r2SCAN meta-GGA gives Au4Ca2Pt3 [No. 69] a D(EF) with spin-orbit interaction of 0.31 per eV per atom.
r2SCAN meta-GGA gives NbFe4Au [F-43m] an interband imaginary permittivity ε″ at 3 eV of 16 and an interband imaginary permittivity ε″ at 5 eV of 9.6.